DFT results

When Li5AsSe4Br2 (Amm2) is calculated with r2SCAN with independent particles and HSE06's gap, the polarization anisotropy of the absorption onset is 0.24 eV, the electronic contribution to the relative permittivity at the independent-particle level is 4.84, the photovoltaic efficiency limit for an absorber thickness of 500 nm is 12.3 % and the absorption coefficient at 589 nm is 0.00 per μm.
When AlFe5Mn2 (I4/mmm, No. 139) (wavelength: 633, thickness: 10) is calculated with r2SCAN meta-GGA, the CIELAB yellow-blue coordinate b* is 7, the metric chroma (C*) is 7, the total solar absorptance of a smooth, flat surface is 38 %, the visible light transmittance of a film 10 nm thick is 17 %, the hyperbolic window width ΔE is 0.00 eV and the variation of reflectance R with polarisation at 633 nm is 7 points.
When the Cr2MnK2S6(001) surface (C2/m, No. 12) is calculated with r2SCAN meta-GGA, the VBM depth below vacuum is 1.44 eV.
When the BiYCaSrO6(110) surface (P-1, No. 2) is calculated with r2SCAN meta-GGA, the E_surf is 1.18 J/m2.
When Sc5GeS4 (I4/m, No. 87) is calculated with r2SCAN meta-GGA, the 300 K resistivity of 8-nm-wide square nanowires from r2SCAN, corrected for spin-orbit interaction where applicable is 33.7 micro-ohm cm, the r2SCAN Drude scattering time τ of electrons at 300 K, including any SOC correction is 8.6 fs, the electrical resistivity due to phonon scattering at 77 K in the Ziman approximation, using r2SCAN with any correction for spin-orbit interaction is 2.81 micro-ohm cm, the plasma energy ħω_p calculated with r2SCAN, including any SOC shift is 4.81 eV, the (1/ρ)(dρ/dT) of the phonon-limited resistivity at 300 K in r2SCAN with any SOC correction is 0.381 % per K and the ratio of the resistivity along the least conductive direction to that along the most conductive is 1.07.
When the Mg2BaF6(201) surface (P4/mmm, No. 123) is calculated with r2SCAN meta-GGA, the E_surf is 0.66 J/m2.
We ran r2SCAN meta-GGA on GaPu2 (P6_3/mmc, No. 194) and found that its TDDFT absorption depth at 30.4 nm is 16.8 nm, its TDDFT absorption depth at 58.4 nm is 12.9 nm, its R(30.4 nm) from TDDFT is 1.11 % and its R(58.4 nm) from TDDFT is 3.1 %.
When Hf2Sb3Te (Pnnm, No. 58) is calculated with r2SCAN+rVV10, the E_f is -0.51 eV/atom.